First-principles data

A substitutional B impurity at the P site in B3 AlP was studied in r2SCAN with HSE06 band edges, where its transition level above valence band (0/-1) equals 0.78 eV, its transition level below conduction band (0/-1) equals 1.50 eV, its transition level above valence band (-1/-2) equals 1.46 eV and its transition level below conduction band (-1/-2) equals 0.82 eV.
H at an interstitial site in amorphous In-Ga-Zn oxide (In:Ga:Zn = 1:1:4 at. ratio) (mean value over the sites) was studied in r²SCAN (remark: a learned potential made the glass; not checked against measurements), where its lowest single-hop barrier (charge +1, the proton moves to another O) equals 0.60 eV.
Within r2SCAN+rVV10, La-doped tetragonal (P42/nmc) ZrO₂ with La on 6.25% of cation sites and compensating vacancies on 1.56% of O sites (epitaxially strained to the (111) plane of the polar phase at +1% biaxial strain, in its own lowest-energy orientation, single Zr₃₀La₂O₆₃ SQS) (remark: this method missed its lab check) is found to have a mean static permittivity (at fixed strain) of 46.4, a static permittivity normal to the film (at fixed strain, with its fourfold axis at about 55° to the film's normal) of 37.3, a lowest principal static permittivity (at fixed strain) of 21.2, a middle principal static permittivity (at fixed strain) of 47.5 and a highest principal static permittivity (at fixed strain) of 70.5.
GaN (P6₃mc, no. 186) (hexagonal wurtzite, hydrostatic pressure held at 4 GPa, stretched along [2-1-10], other stresses kept at their hydrostatic values, stress and strain zeroed after pressurization) was studied in r²SCAN, where its distance between the Ga-N neighbours that the load stretches most (at 25% tensile strain) equals 2.119 Å and its distance between the Ga-N neighbours that the load stretches most (at 26.2% tensile strain) equals 2.125 Å.
A Si atom (bonded to 3 O at 1.61 to 1.72 Å; 1.4 Å from the defect's centre; 6.5 Å into the amorphous SiO2 from the interface) at an O vacancy (charge 0; 5.9 Å into the amorphous SiO2 from the interface) in a stack of amorphous Al₂O₃ film on amorphous SiO₂ was studied in PBEsol ΔSCF on HSE06 geometries (remark: atoms' shifts narrowly missed their lab check; one small model of the interface; the frozen core made Si's shifts 12% too large in test molecules), where its core-level Si 2p binding-energy shift (relative to the mean line inside the amorphous SiO2 without the defect) equals -0.45 eV, its initial-state part of the Si 2p shift (relative to the mean line inside the amorphous SiO2 without the defect) equals 0.30 eV and its final-state (screening) part of the Si 2p shift (relative to the mean line inside the amorphous SiO2 without the defect) equals -0.75 eV.
Within HSE06 + a hydrogenic model with r2SCAN's band mass, a substitutional Si impurity at the In site in zinc-blende InSb (F-43m, no. 216) (remark: an unsure finite-size correction; spin-orbit coupling matters here, and is left out; this method missed its lab check) is found to have a transition level above valence band (+1/0) of 0.36 eV and a transition level below conduction band (+1/0) of 0.00 eV.
the dissociation of adsorbed Al(N(CH₃)₂)F into adsorbed AlF and N(CH₃)₂ on Al-terminated Al₃Ti(110) was studied in harmonic transition-state theory on RPBE//rev-vdW-DF2, where its log10 of the forward rate constant in s⁻¹ (200 °C) equals 4.0, its log10 of the forward rate constant in s⁻¹ (300 °C) equals 5.6, its log10 of the forward rate constant in s⁻¹ (400 °C) equals 6.8 and its log10 of the backward rate constant in s⁻¹ (300 °C, per site at unit coverages) equals 8.7.
Within PBE0-D3(BJ)//ωB97X-D3(BJ), gas-phase negative ion formation via e⁻ + MoSF₄ → MoF₄⁻ + S (remark: not checked against measurements) is found to have a thermochemical threshold energy at 0 K of 1.32 eV.
Within PBE0-D3(BJ)//ωB97X-D3(BJ), the gas-phase ion-pair formation e⁻ + Ru(MeCp) → Ru⁺ + MeCp⁻ + e⁻ (remark: not checked against measurements; an atom's spin-orbit lowering may be too small) is found to have a thermochemical threshold energy at 0 K of 8.79 eV.
Within rev-vdW-DF2//r2SCAN+rVV10, the etch step Br2(g) → 2 Br (each on 1 Ni) (Br2 breaking its Br-Br bond) on bare NiO(100) (1.38 nm² cell) (remark: not checked against measurements; a structure isn't fully relaxed; its electronic state is in doubt; no Hubbard U) is found to have a reaction energy (from the separated reactants to the product) of -1.88 eV.
An O atom (bonded to 1 In, 1 Ga and 1 Zn; 1.94 Å from the defect) at interstitial H (charge -1; as a hydroxyl; nearest metals Ga at 2.4 Å, In at 2.8 Å, In at 2.8 Å, Ga at 2.9 Å and Zn at 2.9 Å) in a-InGaZnO₄ at a low density of 5.53 g/cm³ was studied in HSE06 on r2SCAN geometries (remark: such values missed their lab check; a learned potential made the glass; it may ionize in a larger cell; metals trap two of the electrons, and in HSE06 such forms are almost never as stable as charge +1; includes a lasting rearrangement of the glass), where its quadrupole coupling C_Q of ¹⁷O equals 5.02 MHz.
the gas-phase reaction BiH2(nPr) → BiH2 + nPr was studied in a collision-limit estimate on PBE0-D3(BJ) (remark: not checked against measurements), where its log10 of an upper bound on the high-pressure rate constant in s⁻¹ (200 °C) equals -1.9, its log10 of an upper bound on the high-pressure rate constant in s⁻¹ (300 °C) equals 1.7 and its log10 of an upper bound on the high-pressure rate constant in s⁻¹ (400 °C) equals 4.3.
A B interstitial in α-As₂Se₃ was studied in DD-RSH-CAM (remark: a charge may not be stable; a lower state may be missing; this method missed its lab check), where its transition level above valence band (+3/+1) equals 0.25 eV and its transition level below conduction band (+3/+1) equals 1.93 eV.
W interstitial migration in TiN (Fm-3m, no. 225) was studied in r²SCAN, where its Bader charge of W (at the transition state) equals 1.05 e, its magnetic moment of W (at the transition state) equals 0.0 μB, its relaxation volume (at the transition state) equals 28.1 Å³, its shortest W-N distance (at the transition state) equals 1.83 Å and its shortest W-Ti distance (at the transition state) equals 2.23 Å.
gas-phase Ni(CO)(PF₃)⁺ production via e⁻ + Ni(CO)₂(PF₃) → Ni(CO)(PF₃)⁺ + CO + 2e⁻ was studied in PBE0-D3(BJ)//ωB97X-D3(BJ) (remark: not checked against measurements; the double hybrid and the other functionals disagree), where its thermochemical threshold energy at 0 K equals 8.96 eV.
Within rev-vdW-DF2//r2SCAN+rVV10, the reaction Ti(NMe2)4 → Ti(NMe2)3* + NMe2* (dissociative adsorption) on Mo(110) clean surface (in-plane supercell area 1.12 nm²) (remark: r2SCAN+rVV10 missed its lab check on barriers) is found to have an activation barrier (from the adsorbed state) of 0.47 eV, a transition-state energy (relative to the separated reactants) of -2.63 eV, a reverse barrier of 0.11 eV and an overall barrier (largest rise from any state to a later one) of 0.47 eV.